Computed values

crystal & case & method & binding energy E$_{b}$ (> 0 is attractive) for Fermi level at the valence band maximum [eV] & binding energy E$_{b}$ (> 0 is attractive) for Fermi level in the middle of the gap [eV] & binding energy E$_{b}$ (> 0 is attractive) for Fermi level at the conduction band minimum [eV] & binding energy E$_{b}$ (> 0 is attractive) for neutral defects [eV] \\
\hline
indium(III) phosphide & Si-Cd pair (SiIn–CdIn) & DFT-HSE06 & 0.33 & 0.33 & 0.33 & 1.68 \\